First-principles data

With r2SCAN+D3(BJ), we obtain for SnPt4S3Se7 (P3m1) (-2.25% biaxial strain in the (0001) plane) a V/N of 21.1 A^3/atom.
In the lab, CaO2 (I4/mmm) shows a formation enthalpy of -654.82 kJ/mol, or -2.2623 eV/atom (298 K). Calculations on tetragonal calcium peroxide (I4/mmm) with LDA yield a formation energy per atom of -2.19 eV per atom.
With r2SCAN, we obtain for tetragonal TaZrInAl (P4mm) a V/N of 19.1 A^3/atom.
With LDA, we obtain for Mo3Zn (Pm-3n) a DOS near EF (about ±0.2 eV) of 0.660 states/eV per atom.
Calculations on tetragonal Sr4Cd5La (P4/mmm) with optB88-vdW yield a DOS near EF (about ±0.2 eV) of 0.800 states/eV per atom.
Calculations on orthorhombic La2CoN3 (Immm) with PBEsol yield a V/N of 14.2 A^3/atom.
With HSE06, we obtain for Zn2GaMg (Pmma) (remark: doubtful: it includes the strain energy of another functional's geometry) a formation energy per atom of -0.04 eV per atom.
With PBEsol+DMFT, we obtain for orthorhombic Ta3NbW2Co2 (Pmm2) (at the lattice parameters of Ta3NbW2Ru2) a largest long-lived d-shell local moment in the paramagnetic state of 0.636 Bohr magnetons, a largest equal-time local magnetic moment of any d shell of 1.732 Bohr magnetons and a quasi-particle mass in units of the bare band mass of 1.572.
With PBEsol, we obtain for orthorhombic Sr2CaBi2 (Cmc21) (+3% biaxial (001) strain at constant perpendicular cell length) an E(ε) − E(0) of 14.12 meV per atom and an avg. in-plane stress (+ = tension) of 2.066 GPa.
Calculations on rhombohedral In3Al2N2P3 (R3m) with MACE-MPA-0 (machine-learned potential) yield a formation energy per atom of -0.25 eV per atom.
With r2SCAN, we obtain for orthorhombic Pb4Ge3Sn (Cmm2) ((100) in-plane biaxial strain of +2%) an a-axis lattice constant of 8.489 Å, a b-axis length of 9.370 Å, a lattice constant c of 6.847 Å, a ρ of 7.107 g/cc, a ⟨dNN⟩ of 2.680 Å and a shortest Sn–neighbor distance in the first coordination shell of 2.682 Å.
Calculations on CsIBr6 (R-3) with PBEsol yield a V/N of 34.9 A^3/atom.
Calculations on orthorhombic Mg3SSe2 (Immm) with SevenNet-l3i5 (machine-learned potential) yield a V/N of 19.9 A^3/atom.
Calculations on orthorhombic manganese tetraboride (Pnnm) (+3% biaxial (100) strain at constant perpendicular cell length) with AM05 yield a magnetic moment of 0.11 Bohr magnetons per atom.
With PBEsol+U, we obtain for monoclinic ScCuV2O7 (C2) (remark: doubtful) an electron band mass of 1.71 m_e.
Calculations on MoFeCoGe (F-43m) with MACE-MPA-0 (machine-learned potential) yield a lowest optical-branch frequency at the BZ center (negative for an imaginary mode) of 142.8 cm^-1.
Calculations on trigonal TiZr6Bi (P3) with r2SCAN yield a ρ of 7.400 g/cc, a ⟨dNN⟩ of 2.877 Å, an a-axis lattice constant of 7.991 Å and a lattice constant c of 9.790 Å.
Calculations on trigonal Cd2Mg6S5Te3 (P3m1) (+1% biaxial (0001) strain at constant perpendicular cell length) with PBEsol yield a directionally averaged hole effective mass (harmonic mean) of 0.332 m_e, an E(ε) − E(0) of 1.622 meV per atom and an avg. in-plane stress (+ = tension) of 1.052 GPa.
Calculations on monoclinic C6HI2N3O6 (C2) with HSE06+D3 yield a ρ of 2.732 g/cc, a ⟨dNN⟩ of 1.346 Å, an a-axis lattice constant of 10.49 Å, a b-axis length of 8.245 Å, a lattice constant c of 6.597 Å and a lattice angle β of the conventional cell of 98.04 °.
With AM05, we obtain for tetragonal Ba2Pt3HgSn4 (P-4m2) (remark: doubtful) a DOS near EF (about ±0.2 eV) of 0.444 states/eV per atom.
Calculations on orthorhombic Na2InGaTe4 (Amm2) with sX-LDA yield a calculated band gap Eg of 0.76 eV.
Calculations on monoclinic C5Cl8F4N2O (C2/c) with r2SCAN+rVV10 yield a directionally averaged hole effective mass (harmonic mean) of 3.672 m_e.
With HSE06, we obtain for monoclinic Zn4HfGeO8 (C2/m) an optical absorption threshold at 10 per micron of 5.497 eV, a 589 nm reflectivity of 9.529 %, a refractive index at 589 nm of 1.893, an Im(ñ) at 589 nm of 0.000, a refractive index at 193 nm of 2.197 and an Im(ñ) at 193 nm of 0.237.
Experimentally, HfGeO4 (I41/a) has a bulk modulus of 242 GPa. With HSE06, we obtain for tetragonal hafnium germanate (I-4m2) a bulk modulus of 198 GPa.